According to PBEsol ΔSCF on r²SCAN+rVV10 geometries, a Cl atom (bonded to Ta, and to Hf of the surface; Cl-Ta 2.53 Å, Cl-surface Hf 2.89 Å) of intact adsorbed TaCl5 on hydroxylated monoclinic HfO2(-111), with 2.3 terminal OH and 2.3 bridging OH per nm² (coverage 0.76 per nm²) (remark: not checked against measurements; a bond of the surface opens) has a core-level Cl 2p3/2 binding-energy shift (relative to Cl bonded to Ta in gaseous TaCl5, a mean over 5 such atoms) of -2.19 eV.

At the r²SCAN+rVV10 level, one HF molecule on free-standing monolayer h-BN with a four-atom hole (one N and its three neighbours) whose 6 rim atoms each carry one H (at the transition state for passing through) shows a distance of its centre of mass from the sheet's mid-plane of 0.41 Å, a lateral distance of its centre of mass from the defect's centre of 0.24 Å, an acute angle between the line from the molecule's F to its H and the sheet's normal of 89 degrees, a Bader charge of the molecule of -0.10 e, a shortest distance from the molecule's H to the sheet's N of 1.53 Å and a F-H bond length in the molecule of 1.001 Å.

At the optB88-vdW//rev-vdW-DF2 level, the reaction RuCl3* → RuCl2* + Cl* on Al/Ru-terminated RuAl(110) (remark: the same calculation in rev-vdW-DF2 missed its lab check) shows an activation barrier from the adsorbed reactant of 0.10 eV.

According to r²SCAN on r²SCAN+rVV10 geometries, a Si atom (bonded to 2 N and 2 C) of intact adsorbed SiMe2(NMe2)2 on pristine copper (100) substrate (surface concentration Γ = 0.99 nm⁻²) has a Bader charge of Si (ground state) of 2.91 e.